DFT results

Cs2Ag2ZnAs2 (space group C2/m) | r2SCAN+rVV10 | D_calc: 4.50 g cm⁻³ | formation energy ΔE_cp relative to the most competing phases: 72 meV per atom | cohesive energy E_c: 2.60 eV per atom
ErFeZn2 (space group C2) | r2SCAN | D_calc: 8.81 g cm⁻³ | formation energy ΔE_cp relative to the most competing phases: 95 meV per atom | density of states at the Fermi level: 0.40 per eV per atom
ScNbSe4 (space group P-1), non-spin-polarized | r2SCAN+rVV10 | D_calc: 5.40 g cm⁻³ | cohesive energy E_c: 4.86 eV per atom | density of states at the Fermi level: 0.247 per eV per atom
TiFeBe4 (space group P63mc) | r2SCAN | D_calc: 4.16 g cm⁻³ | formation energy ΔE_cp relative to the most competing phases: -53 meV per atom | cohesive energy E_c: 4.39 eV per atom
Al2SnSi2 (space group P3) | r2SCAN | D_calc: 3.56 g cm⁻³ | formation energy ΔE_cp relative to the most competing phases: 109 meV per atom | cohesive energy E_c: 3.85 eV per atom | density of states at the Fermi level: 0.24 per eV per atom
YGaTiO5 (space group Pbam) | r2SCAN | D_calc: 5.25 g cm⁻³ | cohesive energy E_c: 6.39 eV per atom
YMgFe2 (space group P4mm) | r2SCAN | D_calc: 4.60 g cm⁻³ | formation energy ΔE_cp relative to the most competing phases: 244 meV per atom | cohesive energy E_c: 3.60 eV per atom | density of states at the Fermi level: 0.98 per eV per atom
Ru7C (space group P-3m1) | r2SCAN | D_calc: 11.91 g cm⁻³ | formation energy ΔE_cp relative to the most competing phases: 55 meV per atom | cohesive energy E_c: 6.41 eV per atom